Calculated properties

Compound	Space group	Case	Method	Result	expt.
RbBe2BO3F2	R32, rhombohedral	(0001) plane strained biaxially by -2.4%	DFT (PBEsol)	lattice constant a 4.341 Å; lattice constant c 20.40 Å; density 2.996 g/cm³; mean nearest-neighbour distance 1.602 Å; d_min(F–first shell) 1.540 Å; longest F–neighbour distance in the first coordination sphere 1.540 Å	unstrained RbBe2BO3F2 (R32): a = 4.434, c = 19.758 Å (single crystal, X-ray diffraction)
LaY2LuO6	P3m1, trigonal	-	DFT (PBE)	lattice constant a 3.718 Å; lattice constant c 11.86 Å; density 6.877 g/cm³; mean nearest-neighbour distance 2.305 Å; d_min(La–first shell) 2.288 Å; longest La–neighbour distance in the first coordination sphere 2.659 Å	-
In2AlP2Sb	Imm2, orthorhombic	(001) plane strained biaxially by -2%	DFT (PBEsol)	lattice constant a 4.103 Å; b-axis lattice constant 4.143 Å; lattice constant c 18.23 Å; density 4.720 g/cm³; mean nearest-neighbour distance 2.507 Å; d_min(Al–first shell) 2.413 Å	-
Ru7Pt3	Amm2, orthorhombic	-	DFT (PBEsol)	lattice constant a 4.317 Å; b-axis lattice constant 2.716 Å; lattice constant c 23.57 Å; density 15.54 g/cm³; mean nearest-neighbour distance 2.655 Å; d_min(Pt–first shell) 2.656 Å	-
Mn3Co2Ni	P4/mmm, tetragonal	-	DFT (PBE)	lattice constant a 2.883 Å; lattice constant c 8.619 Å; density 7.911 g/cm³; mean nearest-neighbour distance 2.488 Å; d_min(Ni–first shell) 2.517 Å; longest Ni–neighbour distance in the first coordination sphere 2.517 Å	-
Pt3NiGeSi3	Pm, monoclinic	under an applied pressure of 16 GPa	DFT (PBE)	lattice constant a 5.447 Å; b-axis lattice constant 3.477 Å; lattice constant c 5.846 Å; density 12.01 g/cm³; mean nearest-neighbour distance 2.354 Å; d_min(Ge–first shell) 2.383 Å	-
SiO2 (silica)	P6522, hexagonal	-	DFT (PBEsol)	lattice constant a 7.333 Å; lattice constant c 7.048 Å; density 1.824 g/cm³; mean nearest-neighbour distance 1.611 Å; d_min(O–first shell) 1.611 Å; longest O–neighbour distance in the first coordination sphere 1.611 Å	SiO2 (amorphous, fused quartz): density 2200 kg/m³ (298 K)
ordered MoSe0.5Te1.5	P3m1, trigonal	(0001) plane strained biaxially by -0.75%	PBE+D3(BJ)	lattice constant a 3.414 Å; lattice constant c 13.49 Å; density 7.972 g/cm³; mean nearest-neighbour distance 2.653 Å; d_min(Se–first shell) 2.546 Å; longest Se–neighbour distance in the first coordination sphere 2.546 Å	-